Computed values

According to r2SCAN+rVV10, the reaction La-O + H2 → La-H + H-O of one molecule with one La-O bond in amorphous-phase La$_2$O$_3$ (one typical site with d(La–O) = 2.41 Å, CN(attacked La) = 7 O, CN(leaving O) = 3 La, ∠La–O–La = 104° and 122° to this bond, evaluated in the reactant complex) (remark: a learned potential made the glass; other bonds change too) has a distance of the departing oxygen atom from the attacked lanthanum atom of 2.41 Å, an interatomic distance from the attacked La center to the attacking H of the reacting molecule of 2.60 Å, a r(attacking H···transferred H) of 0.77 Å and a distance between the leaving O and the transferred H of 2.63 Å.